DFT results

C14 Laves phase NbFe2 [P63/mmc], +0.75% shear strain between [0001] and [1-100] / PBE / mean NN distance 2.525 Å / min. Fe–1NN distance 2.379 Å / distance from Fe to its farthest first-shell neighbor 2.421 Å
RuIr2NbO8 [Imm2, no. 44], shear strain of +4.5% between the [100] and [010] directions / PBEsol / mean NN distance 1.972 Å / min. O–1NN distance 1.941 Å / distance from O to its farthest first-shell neighbor 2.059 Å
WMo3N2 [C2/m], +2% biaxial strain in the (010) plane, other dimensions held / r2SCAN / mean NN distance 2.137 Å / min. N–1NN distance 2.127 Å / distance from N to its farthest first-shell neighbor 2.175 Å
MnCo [Pm-3m], +3% biaxial strain in the (111) plane, other dimensions held / PBEsol / mean NN distance 2.433 Å / min. Mn–1NN distance 2.433 Å / distance from Mn to its farthest first-shell neighbor 2.498 Å
cobalt monotelluride [P63/mmc, no. 194], +1.5% (0001) biaxial strain, out-of-plane dimension fixed / PBE / mean NN distance 2.647 Å / min. Te–1NN distance 2.647 Å / distance from Te to its farthest first-shell neighbor 2.647 Å
KScBr4 [Cmmm], +4.5% shear strain between [001] and [100] / PBE / mean NN distance 2.734 Å / min. Br–1NN distance 2.592 Å / distance from Br to its farthest first-shell neighbor 2.745 Å
InGa5P5As [P3m1, no. 156], +2% strain along the [0001] axis, no transverse cell relaxation / PBE / mean NN distance 2.429 Å / min. Ga–1NN distance 2.400 Å / distance from Ga to its farthest first-shell neighbor 2.516 Å
RuIrSi2 [P21, no. 4], cell parameters taken from RuNiSi2 / PBEsol / mean NN distance 2.405 Å / average Ir-site bond length (13 nearest neighbors) 2.621 Å